DFT results

When trigonal Na2Si(PO4)2 in #147 (element: Na) is calculated with r²SCAN, the sodium binding energy (weakest-bound atom) is 4.80 eV, the extraction voltage of the most weakly bound Na atom is 4.80 V, the V(pristine) − V(with one vacancy) for the most weakly bound Na atom is 20.6 Å^3 and the change in total magnetic moment of the cell on removing one Na atom is 1 Bohr magnetons. When monoclinic NaGa(PO4)F in #15 (element: Na) is calculated with r²SCAN, the sodium binding energy (weakest-bound atom) is 5.50 eV, the extraction voltage of the most weakly bound Na atom is 5.50 V, the V(pristine) − V(with one vacancy) for the most weakly bound Na atom is -0.7 Å^3, the change in total magnetic moment of the cell on removing one Na atom is 1 Bohr magnetons and the initial Na extraction voltage is 5.50 V.